Relaxed structures from a DFT study of a Si vacancy near the interface of HfO2/SiO2 on Si0.75Ge0.25(001) strained to Si

They can include metastable forms and reference structures, such as a clean host or a free molecule. Learned potentials proposed many of the starting structures, and made any amorphous part.

A periodic cell (Ge22H4Hf33O130Si99, charge -4), relaxed in r2SCAN:
288
Lattice="10.8885 0 0 0 10.8885 0 1.0626 -0.3853 38.1647" pbc="T T T"
O 2.686 2.821 0.153
O 8.364 7.971 0.187
Si 3.967 3.843 0.28
Si 1.975 7.043 0.334
Si 9.448 9.196 0.259
Si 4.049 9.378 0.288
Si 1.491 1.739 0.428
Si 7.458 1.766 0.533
Si 7.193 6.882 0.502
Si 9.088 3.531 0.575
Ge 2.813 0.055 1.552
Si 5.622 2.774 1.626
Si 0.23 8.098 1.562
Ge 5.58 8.176 1.632
Si 8.505 0.003 1.657
Si 3.018 5.495 1.699
Ge 10.807 2.664 1.944
Ge 8.223 5.259 1.924
Si 4.289 1.359 2.947
Ge 1.485 4.188 3.044
Si 9.789 6.734 3.023
Si 1.523 9.521 2.985
Ge 6.995 9.608 2.983
Si 4.324 6.821 3.117
Si 6.841 3.864 3.348
Si 9.517 1.222 3.395
Si 5.824 0.266 4.372
Ge 2.939 2.75 4.362
Ge 8.416 8.175 4.364
Si 2.975 8.271 4.389
Si 0.144 5.45 4.527
Si 5.636 5.484 4.507
Si 0.252 10.837 4.467
Si 7.62 2.021 4.975
Si 1.595 6.87 5.728
Si 4.428 9.688 5.71
Si 1.589 1.387 5.796
Si 9.593 3.95 5.751
Si 4.274 4.128 5.796
Si 7.066 6.827 5.821
Si 9.77 9.532 5.803
Ge 8.384 0.252 6.889
Ge 5.886 2.74 6.859
Si 3.051 0.107 7.122
Si 0.232 2.789 7.147
Si 5.729 8.275 7.127
Ge 2.943 5.531 7.155
Si 8.479 5.487 7.158
Ge 0.242 8.169 7.164
Si 4.472 1.472 8.424
Si 7.127 9.684 8.421
Si 9.789 1.381 8.477
Si 1.595 4.14 8.527
Ge 7.022 4.154 8.486
Si 4.38 6.885 8.504
Ge 1.646 9.619 8.499
Si 9.775 6.835 8.581
Si 5.77 0.091 9.845
Si 3.076 2.838 9.808
Si 11.109 0.052 9.874
Ge 8.411 2.737 9.888
Si 5.693 5.523 9.904
Si 11.148 5.481 9.932
Ge 3.022 8.223 9.926
Si 8.422 8.283 9.863
Si 1.659 1.444 11.062
Si 9.753 4.137 11.249
Si 7.057 6.9 11.223
Si 4.453 9.622 11.228
Si 7.064 1.386 11.35
Si 4.377 4.162 11.317
Si 1.622 6.844 11.299
Si 9.765 9.59 11.315
Ge 3.029 0.148 12.471
Ge 11.142 2.692 12.495
Ge 8.388 5.521 12.646
Si 5.723 2.771 12.725
Si 3.037 5.569 12.677
Ge 5.747 8.236 12.707
Si 11.153 8.216 12.654
Si 8.4 0.019 12.761
Si 1.711 9.631 13.846
Ge 1.626 4.104 13.866
Si 4.351 1.371 14.05
Si 9.84 1.354 14.028
Si 9.801 6.875 14.05
Si 7.043 4.141 14.131
Si 4.3 6.951 14.159
Ge 7.101 9.559 14.321
Si 2.698 2.528 15.216
Si 10.971 5.235 15.21
Si 0.603 0.198 15.28
Si 8.768 2.994 15.293
Si 3.316 8.809 15.338
Si 5.89 5.786 15.435
Si 5.118 10.454 15.374
Si 8.311 7.855 15.601
O 1.626 1.398 15.721
O 9.871 4.125 15.787
O 7.112 6.782 15.878
H 0.847 5.844 16.32
O 8.226 2.205 16.627
O 3.109 3.3 16.585
O 11.25 10.277 16.699
H 5.351 -0.003 16.784
O 2.534 8.695 16.817
O 5.173 5.432 16.865
O 8.965 8.073 17.101
Si 1.33 9.396 17.685
O 6.511 3.544 18.006
Si 7.892 2.703 18.134
Si 2.633 3.366 18.131
O 10.099 5.9 18.146
O 1.107 3.965 18.236
Si 5.36 4.652 18.263
Si 9.845 7.491 18.345
O 11.272 8.259 18.355
O 9.256 3.459 18.633
O 2.717 1.897 18.765
O 3.87 4.223 18.778
Si 10.538 4.477 18.814
O 2.004 10.278 18.86
O 7.455 1.482 19.079
O 6.001 5.547 19.451
Si 2.137 0.757 19.755
O 9.039 7.699 19.761
O 0.629 1.26 20.118
O 6.702 10.018 20.08
Si 7.583 0.486 20.347
O 9.191 0.216 20.436
O 10.747 4.716 20.383
Si 6.424 5.161 20.978
O 2.996 0.582 21.085
Si 10.376 0.993 21.204
O 7.864 4.507 21.252
Si 9.246 7.95 21.361
Hf 6.036 8.774 21.457
O 5.311 4.143 21.601
O 6.415 6.64 21.667
O 10.458 8.877 21.656
O 7.204 1.11 21.772
O 3.304 5.727 21.867
O 9.999 2.382 22.018
Hf 9.77 4.425 22.024
O 4.171 8.204 22.036
O 9.351 6.551 22.234
O 7.914 8.554 22.177
O 2.867 3.136 22.304
O 1.578 7.649 22.321
Si 3.924 4.326 22.392
O 10.861 0.191 22.524
Si 3.045 7.157 22.547
O 5.481 10.208 22.716
Hf 3.188 1.114 23.074
O 11.314 4.753 23.331
Hf 0.71 9.205 23.269
O 2.573 9.929 23.442
Hf 7.613 6.62 23.495
O 5.091 1.954 23.589
Hf 6.66 0.802 23.672
O 1.444 1.78 23.797
O 6.482 5.014 24.005
Hf 10.386 1.498 24.136
O 8.393 2.01 24.146
O 3.914 4.538 24.058
O 8.865 4.853 24.121
O 3.368 7.187 24.22
O 5.899 7.606 24.184
Hf 4.434 9.193 24.256
Hf 1.909 3.672 24.407
O 11.467 7.798 24.805
Hf 10.475 5.978 24.898
O 8.736 7.448 24.949
O 10.62 10.569 24.933
O 3.706 0.359 25.135
O 6.173 10.13 25.061
Hf 7.471 3.587 25.181
Hf 5.048 5.941 25.16
O 10.96 3.03 25.468
Hf 4.441 2.296 25.635
O 6.561 1.664 25.686
O 1.394 5.471 25.663
O 5.591 4.059 26.149
O 2.635 3.005 26.231
Hf 2.148 7.319 26.18
O 3.692 8.796 26.171
O 6.677 6.323 26.508
O 3.767 6.048 26.7
O 8.54 9.787 26.693
O 9.786 6.003 26.779
Hf 6.717 -0.192 26.905
Hf 8.276 7.618 26.93
O 1.402 0.758 27.038
O 1.25 9.107 27.037
Hf 10.474 10.387 26.967
Hf 3.024 10.529 27.02
O 7.972 3.767 27.076
O 9.869 1.423 27.245
Hf 0.886 2.702 27.358
O 4.677 0.868 27.488
O 6.448 8.848 27.742
Hf 6.465 4.929 28.044
O 9.953 7.98 28.167
O 1.923 6.91 28.251
O 7.209 1.143 28.38
O 10.325 3.911 28.4
Hf 8.814 2.495 28.541
O 2.127 3.853 28.561
O 4.829 3.734 28.672
Hf 3.357 5.472 28.675
O 8.001 6.18 28.709
Hf 9.924 5.865 28.887
O 5.198 6.416 29.031
O 2.752 9.729 29.007
Hf 0.825 8.518 29.135
O 10.592 10.329 29.071
Hf 5.506 1.89 29.306
O 0.885 1.865 29.548
Hf 5.716 8.352 29.548
O 7.234 3.48 29.567
O 5.349 10.501 29.861
O 3.657 1.509 30.055
O 11.02 6.953 30.28
O 9.226 1.88 30.448
Hf 2.313 2.987 30.382
O 7.324 8.198 30.545
O 2.903 5.142 30.586
Hf 3.537 10.361 30.684
Hf 10.853 0.493 30.758
O 9.471 4.659 30.935
O 4.348 8.474 31.072
O 0.925 9.36 31.064
O 5.784 2.505 31.402
Hf 7.859 3.233 31.544
O 1.894 0.853 31.805
O 1.004 3.703 31.825
Si 10.514 4.499 32.142
Si 7.662 8.396 32.108
O 3.443 3.372 32.261
O 7.035 4.911 32.286
Hf 11.122 7.87 32.303
O 9.826 0.077 32.45
O 2.338 7.209 32.449
O 9.129 7.849 32.364
O 7.405 9.942 32.485
Hf 2.456 5.179 32.633
Si 4.78 2.592 32.688
O 7.751 1.697 32.791
O 11.176 5.814 32.801
O 6.472 7.577 32.948
O 3.163 9.827 32.9
Si 8.351 0.239 33.089
O 4.209 1.11 33.069
O 4.686 5.941 33.129
Hf 4.005 7.945 33.131
Si 2.698 0.464 33.185
O 9.728 3.561 33.247
Si 6.333 5.927 33.292
O 5.374 3.301 34.036
O 11.12 8.689 34.117
O 1.876 0.746 34.514
O 2.413 5.166 34.598
O 8.204 0.052 34.712
O 7.122 5.82 34.72
Si 9.933 3.405 34.906
O 3.366 7.59 34.992
O 11.456 2.854 35.248
O 8.733 2.481 35.432
O 9.592 4.883 35.442
O 9.193 7.426 35.439
O 3.428 2.493 35.521
Si 10.697 8.088 35.55
Si 1.894 1.924 35.647
Si 5.05 2.77 35.564
Si 2.401 6.418 35.622
Si 7.752 1.215 35.743
O 6.14 1.544 35.685
Si 8.435 6.013 35.68
O 11.768 6.921 35.871
O 5.356 3.753 36.822
O 10.759 9.136 36.813
O 1.767 1.265 37.116
O 2.805 5.853 37.091
O 8.081 0.739 37.235
O 7.861 5.886 37.189
H 5.74 9.547 37.221
H 10.676 3.618 37.438
O 3.996 7.886 37.99

A periodic cell (Ge22H4Hf33O130Si99, charge -3, net moment 1 μB), relaxed in r2SCAN:
288
Lattice="10.8885 0 0 0 10.8885 0 1.0626 -0.3853 38.1647" pbc="T T T"
O 2.776 2.761 0.047
O 8.329 8.116 0.114
Si 9.49 9.255 0.224
Si 4.099 3.681 0.323
Si 2.002 6.986 0.326
Si 3.957 9.415 0.322
Si 1.617 1.636 0.354
Si 7.192 6.997 0.425
Si 7.499 1.846 0.526
Si 9.174 3.584 0.512
Si 0.254 8.112 1.523
Si 8.509 0.057 1.632
Ge 5.562 8.232 1.613
Ge 2.976 0.165 1.716
Si 3.124 5.432 1.659
Si 5.626 2.459 1.826
Ge 0.1 2.72 1.776
Ge 8.265 5.374 1.75
Si 9.787 6.776 2.939
Si 1.529 9.556 2.92
Ge 6.843 9.811 2.949
Ge 1.698 4.054 3.027
Si 6.856 4.041 3.099
Si 4.334 6.829 3.106
Si 9.744 1.305 3.188
Si 5.232 0.617 4.003
Ge 8.318 8.234 4.304
Si 2.906 8.257 4.346
Ge 3.173 2.448 4.391
Si 8.32 2.743 4.429
Si 0.245 5.468 4.408
Si 0.253 -0.043 4.455
Si 5.625 5.457 4.499
Si 6.841 1.4 5.637
Si 4.291 9.751 5.605
Si 1.559 6.887 5.715
Si 9.695 9.549 5.738
Si 1.561 1.381 5.814
Si 4.214 4.102 5.781
Si 9.718 4.123 5.761
Si 6.994 6.866 5.785
Ge 8.264 0.043 7.049
Ge 5.609 2.764 7.143
Si 11.062 2.758 7.146
Ge 2.873 5.514 7.14
Si 8.381 5.517 7.14
Ge 11.033 8.171 7.133
Si 5.598 8.296 7.055
Si 2.932 0.044 7.152
Si 9.671 1.389 8.473
Si 1.515 4.131 8.531
Ge 6.987 4.16 8.532
Si 4.296 6.886 8.481
Ge 1.539 9.577 8.525
Si 6.965 9.563 8.511
Si 4.266 1.397 8.557
Si 9.699 6.826 8.577
Si 5.659 0.05 9.91
Si 10.988 0.025 9.868
Ge 8.333 2.723 9.935
Si 2.922 2.814 9.88
Si 5.601 5.521 9.904
Si 11.067 5.469 9.936
Ge 2.934 8.19 9.938
Si 8.324 8.216 9.908
Si 1.514 1.414 11.101
Si 4.285 4.149 11.325
Si 9.679 4.128 11.275
Si 1.538 6.824 11.316
Si 6.954 6.859 11.266
Si 4.341 9.582 11.272
Si 9.662 9.569 11.327
Si 6.972 1.364 11.378
Ge 2.915 0.123 12.49
Ge 11.039 2.676 12.539
Si 5.629 2.756 12.739
Ge 8.3 5.493 12.672
Si 2.953 5.55 12.697
Ge 5.655 8.212 12.742
Si 11.065 8.203 12.663
Si 8.31 -0.003 12.786
Ge 1.549 4.082 13.888
Si 1.615 9.609 13.876
Si 4.256 1.348 14.053
Si 9.749 1.33 14.061
Si 6.957 4.115 14.15
Si 9.717 6.86 14.059
Si 4.216 6.922 14.188
Ge 7.016 9.539 14.347
Si 2.624 2.509 15.233
Si 10.891 5.223 15.219
Si 0.524 0.186 15.311
Si 8.687 2.979 15.31
Si 3.236 8.786 15.35
Si 5.029 10.438 15.384
Si 5.821 5.765 15.452
Si 8.238 7.837 15.621
O 1.547 1.388 15.751
O 9.788 4.116 15.796
O 7.042 6.762 15.896
H 0.764 5.837 16.329
O 3.07 3.284 16.592
O 8.159 2.199 16.652
O 11.18 10.268 16.734
H 5.25 -0.009 16.793
O 2.465 8.675 16.834
O 5.119 5.404 16.886
O 8.902 8.05 17.119
Si 1.268 9.379 17.701
Si 2.598 3.353 18.137
O 6.47 3.533 18.067
Si 7.855 2.696 18.161
O 1.07 3.946 18.242
O 10.049 5.886 18.169
Si 5.315 4.643 18.29
Si 9.79 7.477 18.359
O 11.215 8.246 18.38
O 9.226 3.443 18.653
O 2.7 1.881 18.769
O 3.826 4.21 18.802
Si 10.506 4.463 18.821
O 1.956 10.26 18.874
O 7.442 1.464 19.1
O 5.955 5.558 19.466
Si 2.1 0.745 19.742
O 9 7.698 19.786
O 0.604 1.278 20.107
O 6.696 10.013 20.106
Si 7.569 0.485 20.373
O 10.732 4.704 20.39
O 9.174 0.217 20.494
Si 6.409 5.159 20.978
O 2.96 0.562 21.082
Si 10.379 1.001 21.218
O 7.852 4.501 21.242
Si 9.223 7.952 21.379
Hf 6.026 8.763 21.467
O 5.304 4.132 21.607
O 6.412 6.633 21.678
O 10.423 8.891 21.69
O 7.169 1.123 21.788
O 3.282 5.716 21.858
O 10.004 2.383 22.049
Hf 9.747 4.425 22.021
O 4.164 8.191 22.028
O 9.341 6.548 22.243
O 7.894 8.55 22.208
O 2.867 3.116 22.328
O 1.567 7.648 22.317
Si 3.915 4.323 22.386
O 10.934 0.215 22.52
Si 3.034 7.15 22.54
O 5.451 10.216 22.723
Hf 3.183 1.068 23.033
O 11.31 4.753 23.329
Hf 0.705 9.2 23.275
O 2.579 9.919 23.435
Hf 7.606 6.616 23.506
O 5.051 1.943 23.628
Hf 6.647 0.796 23.684
O 1.507 1.772 23.855
O 3.887 4.542 24.049
O 6.48 4.998 23.994
Hf 10.41 1.497 24.145
O 8.866 4.846 24.121
O 8.407 1.98 24.161
O 3.366 7.18 24.211
O 5.895 7.599 24.191
Hf 4.439 9.178 24.263
Hf 1.882 3.723 24.392
O 11.47 7.795 24.809
Hf 10.46 5.987 24.905
O 10.623 10.557 24.917
O 8.742 7.442 24.953
O 3.711 0.341 25.133
O 6.19 10.124 25.061
Hf 7.485 3.579 25.18
Hf 5.052 5.922 25.158
O 10.978 3.038 25.454
O 1.397 5.463 25.646
O 6.571 1.657 25.688
Hf 4.483 2.247 25.705
O 5.59 4.023 26.124
O 2.66 3.002 26.182
Hf 2.159 7.309 26.176
O 3.704 8.784 26.17
O 6.695 6.288 26.491
O 3.773 6.034 26.684
O 8.556 9.78 26.689
O 9.797 5.992 26.779
Hf 6.744 -0.22 26.919
Hf 8.288 7.603 26.94
O 1.423 0.751 27.007
O 1.268 9.102 27.025
Hf 10.489 10.382 26.964
Hf 3.024 10.504 27.032
O 7.989 3.757 27.067
O 9.894 1.42 27.22
Hf 0.918 2.696 27.358
O 4.68 0.875 27.463
O 6.465 8.82 27.722
Hf 6.496 4.919 28.053
O 1.949 6.906 28.238
O 9.969 7.971 28.159
O 7.235 1.139 28.361
O 10.357 3.905 28.378
Hf 8.849 2.486 28.537
O 2.179 3.832 28.533
O 4.871 3.714 28.658
Hf 3.381 5.468 28.671
O 8.018 6.181 28.707
Hf 9.945 5.852 28.902
O 5.226 6.402 29.018
O 2.77 9.731 28.998
Hf 0.843 8.51 29.13
O 10.617 10.325 29.052
Hf 5.558 1.893 29.337
O 0.924 1.862 29.512
O 7.279 3.474 29.562
Hf 5.751 8.34 29.552
O 5.385 10.493 29.821
O 3.703 1.508 30.038
O 11.054 6.943 30.261
O 9.272 1.877 30.431
Hf 2.35 2.979 30.376
O 7.374 8.222 30.524
O 2.922 5.128 30.565
Hf 10.898 0.487 30.745
Hf 3.577 10.359 30.673
O 9.522 4.665 30.902
O 4.379 8.474 31.049
O 0.952 9.356 31.043
O 5.835 2.499 31.396
Hf 7.914 3.232 31.554
O 1.941 0.853 31.76
O 1.042 3.691 31.815
Si 10.559 4.504 32.122
Si 7.704 8.399 32.096
O 3.496 3.375 32.242
O 7.055 4.916 32.231
O 9.168 7.84 32.345
Hf 11.163 7.872 32.305
O 9.876 0.07 32.424
O 2.381 7.21 32.431
O 7.455 9.941 32.489
Hf 2.505 5.18 32.632
Si 4.83 2.595 32.689
O 7.806 1.686 32.776
O 11.222 5.817 32.777
O 6.494 7.579 32.903
O 3.196 9.832 32.868
O 4.256 1.104 33.027
Si 8.411 0.232 33.09
O 4.714 5.94 33.101
Hf 4.038 7.949 33.137
Si 2.741 0.474 33.155
O 9.743 3.585 33.217
Si 6.363 5.928 33.251
O 5.435 3.3 34.029
O 11.182 8.716 34.091
O 1.907 0.785 34.459
O 2.43 5.177 34.582
O 8.302 0.05 34.711
O 7.175 5.833 34.657
Si 9.968 3.426 34.89
O 3.406 7.579 34.981
O 11.497 2.879 35.205
O 8.763 2.499 35.392
O 9.621 4.907 35.418
O 9.248 7.459 35.378
O 3.487 2.515 35.474
Si 10.745 8.129 35.531
O 6.185 1.477 35.595
Si 1.946 1.947 35.612
Si 5.121 2.734 35.564
Si 8.474 6.056 35.63
Si 2.427 6.417 35.623
Si 7.804 1.216 35.724
O 11.806 6.955 35.86
O 10.812 9.192 36.776
O 5.521 3.636 36.857
O 1.831 1.245 37.049
O 2.814 5.813 37.075
O 7.854 5.994 37.118
O 8.114 0.804 37.232
H 5.674 9.571 37.258
H 10.726 3.655 37.357
O 4.002 7.836 37.981

A periodic cell (Ge22H4Hf33O130Si99, charge -3, net moment 1 μB), relaxed in r2SCAN:
288
Lattice="10.8885 0 0 0 10.8885 0 1.0626 -0.3853 38.1647" pbc="T T T"
O 2.868 2.764 0.045
O 8.376 8.075 0.133
Si 4.067 3.867 0.246
Si 9.486 9.266 0.24
Si 1.611 1.762 0.343
Si 2.021 7.068 0.33
Si 4.096 9.389 0.33
Si 7.506 1.802 0.527
Si 9.138 3.581 0.524
Si 7.209 6.994 0.473
Si 0.265 8.143 1.539
Ge 2.836 0.065 1.558
Si 5.682 2.781 1.643
Si 8.526 0.043 1.663
Si 3.086 5.509 1.668
Ge 5.633 8.253 1.726
Ge 0.083 2.767 1.777
Ge 8.272 5.362 1.81
Si 4.314 1.361 2.966
Ge 1.547 4.239 3.02
Si 9.798 6.804 2.991
Si 1.554 9.516 2.999
Si 4.373 6.798 3.14
Ge 7 9.755 3.106
Si 9.772 1.31 3.185
Si 6.967 3.978 3.237
Ge 2.934 2.744 4.35
Si 2.978 8.23 4.405
Ge 8.399 8.209 4.379
Si 0.269 -0.043 4.467
Si 5.68 5.422 4.534
Si 0.159 5.485 4.473
Si 5.8 0.436 4.574
Si 8.177 2.366 4.587
Si 9.65 3.972 5.714
Si 1.577 6.853 5.73
Si 4.392 9.674 5.715
Si 1.599 1.368 5.809
Si 4.34 3.994 5.805
Si 7.053 6.824 5.829
Si 9.685 9.627 5.802
Ge 5.733 2.321 6.947
Ge 8.246 0.329 7.002
Si 0.206 2.739 7.149
Si 8.397 5.397 7.14
Ge 2.952 5.453 7.146
Si 5.69 8.255 7.137
Si 2.98 0.026 7.163
Ge 11.04 8.16 7.158
Ge 6.943 3.964 8.41
Si 9.766 1.354 8.525
Si 1.553 4.106 8.528
Si 4.361 6.828 8.503
Ge 1.577 9.544 8.523
Si 7.067 9.641 8.477
Si 4.289 1.365 8.585
Si 9.7 6.768 8.562
Si 5.692 0.013 9.918
Si 11.061 -0.019 9.906
Ge 8.37 2.698 9.921
Si 2.947 2.79 9.892
Si 5.657 5.408 9.865
Si 11.097 5.446 9.93
Ge 2.985 8.154 9.934
Si 8.356 8.205 9.881
Si 1.567 1.381 11.129
Si 6.992 6.806 11.218
Si 4.324 4.108 11.33
Si 9.706 4.102 11.267
Si 1.575 6.795 11.31
Si 4.387 9.543 11.278
Si 9.704 9.522 11.329
Si 7.015 1.333 11.373
Ge 2.975 0.09 12.508
Ge 11.058 2.642 12.536
Si 5.674 2.72 12.744
Si 2.989 5.518 12.691
Ge 8.34 5.474 12.663
Ge 5.69 8.148 12.72
Si 11.108 8.167 12.67
Si 8.347 -0.04 12.779
Ge 1.578 4.049 13.877
Si 1.653 9.581 13.88
Si 4.308 1.318 14.073
Si 9.774 1.297 14.064
Si 6.996 4.096 14.142
Si 9.754 6.828 14.063
Si 4.246 6.891 14.186
Ge 7.048 9.491 14.322
Si 2.657 2.483 15.23
Si 10.928 5.188 15.219
Si 0.556 0.162 15.308
Si 8.718 2.955 15.308
Si 5.854 5.74 15.447
Si 3.271 8.758 15.356
Si 5.077 10.395 15.387
Si 8.269 7.81 15.615
O 1.582 1.361 15.752
O 9.828 4.08 15.805
O 7.076 6.731 15.905
H 0.8 5.8 16.331
O 3.083 3.269 16.592
O 8.176 2.188 16.655
O 11.21 10.246 16.735
H 5.322 -0.08 16.801
O 2.5 8.656 16.847
O 5.139 5.387 16.88
O 8.926 8.042 17.118
Si 1.297 9.36 17.703
Si 2.613 3.342 18.134
O 6.486 3.526 18.077
Si 7.87 2.688 18.159
O 10.064 5.877 18.17
O 1.085 3.933 18.252
Si 5.328 4.633 18.285
Si 9.812 7.468 18.355
O 11.24 8.23 18.386
O 9.239 3.434 18.663
O 2.713 1.872 18.774
O 3.839 4.199 18.801
Si 10.519 4.453 18.82
O 1.972 10.246 18.883
O 7.456 1.457 19.101
O 5.958 5.552 19.466
Si 2.105 0.736 19.741
O 9.018 7.693 19.784
O 0.606 1.269 20.102
O 6.697 10.014 20.11
Si 7.572 0.485 20.375
O 10.738 4.701 20.392
O 9.175 0.211 20.511
Si 6.403 5.158 20.979
O 2.957 0.563 21.09
Si 10.385 1.001 21.217
O 7.847 4.506 21.255
Si 9.226 7.952 21.376
Hf 6.022 8.764 21.464
O 5.298 4.133 21.612
O 6.4 6.633 21.68
O 10.415 8.9 21.703
O 7.165 1.13 21.787
O 3.279 5.722 21.867
O 10.007 2.384 22.049
Hf 9.746 4.43 22.015
O 4.158 8.2 22.039
O 9.344 6.551 22.247
O 7.89 8.543 22.201
O 2.856 3.126 22.335
O 1.561 7.654 22.324
Si 3.91 4.327 22.391
O 10.948 0.224 22.523
Si 3.028 7.157 22.546
O 5.455 10.216 22.724
Hf 3.171 1.076 23.034
O 11.303 4.762 23.333
Hf 0.701 9.209 23.28
O 2.577 9.926 23.444
Hf 7.601 6.619 23.5
O 5.04 1.948 23.624
Hf 6.639 0.806 23.68
O 1.502 1.785 23.869
O 6.472 5.005 24
Hf 10.404 1.509 24.139
O 3.884 4.543 24.056
O 8.859 4.855 24.126
O 8.4 1.991 24.162
O 3.36 7.185 24.218
O 5.89 7.605 24.192
Hf 4.436 9.184 24.262
Hf 1.874 3.736 24.395
O 11.462 7.808 24.816
Hf 10.452 5.999 24.904
O 10.613 10.573 24.92
O 8.732 7.452 24.951
O 3.701 0.358 25.14
O 6.18 10.136 25.065
Hf 7.481 3.59 25.181
Hf 5.044 5.934 25.16
O 10.967 3.05 25.457
O 6.561 1.671 25.686
Hf 4.473 2.267 25.7
O 1.388 5.476 25.651
O 5.586 4.04 26.133
O 2.651 3.017 26.188
Hf 2.15 7.324 26.181
O 3.694 8.799 26.172
O 6.683 6.31 26.496
O 3.764 6.048 26.691
O 8.548 9.796 26.69
O 9.789 6.011 26.78
Hf 6.737 -0.202 26.918
Hf 8.28 7.619 26.936
O 1.412 0.769 27.016
O 1.259 9.12 27.029
Hf 10.481 10.4 26.966
Hf 3.015 10.522 27.028
O 7.981 3.775 27.068
O 9.884 1.438 27.226
Hf 0.905 2.713 27.357
O 4.668 0.897 27.468
O 6.456 8.842 27.726
Hf 6.484 4.938 28.05
O 1.934 6.922 28.244
O 9.96 7.99 28.16
O 7.222 1.16 28.363
O 10.345 3.925 28.384
Hf 8.837 2.506 28.538
O 2.164 3.85 28.539
O 4.856 3.737 28.66
Hf 3.369 5.484 28.675
O 8.009 6.199 28.706
Hf 9.936 5.874 28.901
O 5.213 6.421 29.022
O 2.757 9.747 29.001
Hf 0.831 8.531 29.134
O 10.602 10.344 29.059
Hf 5.539 1.912 29.327
O 0.905 1.881 29.522
O 7.266 3.5 29.56
Hf 5.737 8.358 29.55
O 5.37 10.514 29.823
O 3.686 1.53 30.043
O 11.038 6.967 30.27
O 9.253 1.9 30.436
Hf 2.33 2.999 30.381
O 7.355 8.23 30.53
O 2.907 5.149 30.572
Hf 3.564 10.38 30.671
Hf 10.876 0.509 30.751
O 9.506 4.688 30.913
O 4.368 8.495 31.053
O 0.934 9.381 31.052
O 5.816 2.529 31.386
Hf 7.893 3.265 31.548
O 1.925 0.88 31.767
O 1.024 3.716 31.823
Si 10.542 4.528 32.132
Si 7.688 8.425 32.098
O 3.473 3.395 32.248
O 7.051 4.948 32.251
Hf 11.147 7.897 32.311
O 9.854 0.106 32.438
O 2.366 7.234 32.434
O 9.152 7.872 32.354
O 7.435 9.972 32.472
Hf 2.486 5.204 32.635
Si 4.813 2.619 32.676
O 7.78 1.723 32.776
O 11.207 5.841 32.787
O 6.484 7.609 32.921
O 3.183 9.857 32.87
O 4.246 1.13 33.033
Si 8.38 0.267 33.085
O 4.704 5.968 33.112
Hf 4.027 7.973 33.131
Si 2.73 0.499 33.154
O 9.731 3.612 33.234
Si 6.353 5.958 33.269
O 5.428 3.331 34.007
O 11.159 8.735 34.103
O 1.902 0.812 34.465
O 2.429 5.21 34.591
O 8.236 0.083 34.704
O 7.153 5.863 34.686
Si 9.953 3.456 34.902
O 3.389 7.625 34.982
O 11.487 2.911 35.213
O 8.76 2.517 35.41
O 9.598 4.932 35.439
O 9.226 7.482 35.406
O 3.469 2.569 35.464
Si 5.098 2.815 35.545
Si 10.727 8.145 35.543
Si 1.938 1.987 35.6
Si 2.42 6.458 35.623
Si 7.784 1.249 35.735
O 6.171 1.573 35.663
Si 8.451 6.08 35.663
O 11.792 6.972 35.864
O 5.443 3.809 36.785
O 10.803 9.207 36.791
O 1.854 1.289 37.048
O 2.829 5.887 37.083
O 8.119 0.783 37.225
O 7.842 6.01 37.159
H 5.819 9.564 37.281
H 10.663 3.636 37.355
O 4.066 7.891 37.986
